Compound & System & Functional & Remark & Result \\
\hline
clean NiSi(010) (Pnma setting, b the shortest axis) & N atom (bonded to 2 C and Si, and to Si of the surface) of intact adsorbed SiH3(NEt2), coverage 0.89 per nm² & r2SCAN+rVV10 & the thin slab distorts; the surface is metastable, as it has a lower form & shortest N–C bond length 1.50 Å; max. N-C bond distance 1.51 Å; internuclear distance of the nitrogen-silicon bond 1.87 Å; adsorbate–surface N–Si bond length 1.96 Å; height h above the top non-H atom of the adsorbate-free slab 2.0 Å \\
am-InGaZnO$_4$ with a surface OH concentration of 6.9 per nm² & N atom (in C12H33N4Zr; bonded to 2 C and Zr, and to Ga of the surface) of reacted Zr(NEtMe)4 (turned into C12H33N4Zr (with H from the slab, on Ga and O)), coverage 0.43 per nm² & r2SCAN+rVV10 & one small patch, and a learned potential made the glass; the surface is metastable, as it has a lower form; other products may be lower & shortest N–C bond length 1.48 Å; max. N-C bond distance 1.49 Å; internuclear distance of the nitrogen-zirconium bond 2.44 Å; adsorbate–surface N–Ga bond length 1.95 Å; height h above the top non-H atom of the adsorbate-free slab 0.8 Å \\